Calculated properties

r²SCAN+rVV10 run on orthorhombic Sr3P4 (#43) finished: vibrational free energy (50 K) = 34 meV/atom, vibrational free energy (100 K) = 31 meV/atom, vibrational free energy (200 K) = 13 meV/atom, vibrational free energy (298 K) = -16 meV/atom, vibrational free energy (600 K) = -145 meV/atom, vibrational free energy (1000 K) = -375 meV/atom
r2SCAN run on Sr6HfO8 (Fm-3m) finished: electron Frohlich coupling = 2.38, electron polaron binding = 150 meV, electron polaron mass = 0.81 m_e, mean longitudinal polar phonon = 61 meV
r2SCAN run on rhombohedral GaAlAsP (#160) finished: electronic permittivity = 8.96, ionic permittivity = 2.10, refractive index = 2.99, birefringence = 0.011, reflectance below the gap = 0.249, electronic polarisability = 15.0 Å³ per formula unit
r²SCAN + SOC run on orthorhombic Cs2Pd3Se4 (#69) (remark: The undoped crystal's own electrons and holes change the coefficient by 10 μV/K or more up to 10¹⁸ per cm³ at 900 K, and the second set's often at heavier doping and lower temperature too. Those values hang on the gap, and on giving electrons and holes the same relaxation time. r2SCAN usually makes a gap too narrow. HSE06 gives these bands a gap of 1.80 eV) finished: undoped carriers of each sign (600 K) = 4.1e+15 per cm³, undoped carriers of each sign (900 K) = 4e+17 per cm³
HSE06 + SOC run on orthorhombic GaRhS3 (#62), electron carriers finished: highest power factor over relaxation time (300 K) = 26 ×10¹⁰ W/(m K² s), highest power factor over relaxation time (600 K) = 52 ×10¹⁰ W/(m K² s), highest power factor over relaxation time (900 K) = 61 ×10¹⁰ W/(m K² s)
PBEsol + SOC run on hexagonal NaPt3B (#191) finished: resistivity at 300 K (a) = 10 μΩ cm, resistivity at 300 K (c) = 7.5 μΩ cm
r²SCAN+rVV10 run on tetragonal bismuth oxyiodide (#129) finished: rms displacement at 298 K (Bi, c) = 0.108 Å, rms displacement at 298 K (Bi, perpendicular to c) = 0.099 Å, rms displacement at 298 K (O, c) = 0.109 Å, rms displacement at 298 K (O, perpendicular to c) = 0.089 Å, rms displacement at 298 K (I, c) = 0.114 Å, rms displacement at 298 K (I, perpendicular to c) = 0.111 Å
r2SCAN run on PrB3O6 (C2/c), at 600 K finished: median speed (heat carriers along the worst direction) = 2.6 km/s, median lifetime (heat carriers along the worst direction) = 2.8 ps
HSE06 + SOC run on monoclinic KZn(BH4)Cl2 (#11), hole carriers finished: Seebeck coefficient at 600 K (doping 1e+18 per cm³) = 751 μV/K, Seebeck coefficient at 600 K (doping 1e+19 per cm³) = 553 μV/K, Seebeck coefficient at 600 K (doping 1e+20 per cm³) = 354 μV/K, Seebeck coefficient at 600 K (doping 1e+21 per cm³) = 148 μV/K
r2SCAN run on monoclinic AgTiTeO6 (#15), evaluated at temperature T = 300 K finished: frequency below which heat is carried in 100 nm grains (50%) = 74 cm-1, frequency below which heat is carried in 100 nm grains (90%) = 197 cm-1
r²SCAN+U run on Mg2InMoO6 (P1) finished: mean on site force constant (Mg) = 166 N/m, mean on site force constant (In) = 271 N/m, mean on site force constant (Mo) = 515 N/m, mean on site force constant (O) = 207 N/m
r²SCAN+rVV10 and r²SCAN run on trigonal SnP2O6F2 (#147) finished: strongest infrared line = 1121 cm-1, strongest infrared line's intensity = 4124 km/mol, total infrared intensity = 6752 km/mol, highest polar longitudinal frequency = 1248 cm-1